Simulation summary

Calculations on the reaction HCN* → CH* + N* on Si-terminated NbSi2(10-12) precovered with 2.0 N per nm² (1.53 nm² cell) with rev-vdW-DF2 (remark: the surface itself rearranges; the search may have missed a lower arrangement of the layer) yield a C-N separation at the saddle point for the dissociating bond of 1.97 Å, a ν‡ (magnitude of the imaginary frequency, fixed slab) of 460 cm^-1, a net Bader charge of the adsorbate at the transition state of -2.82 e and a zero-point energy correction to the forward activation energy of -0.06 eV.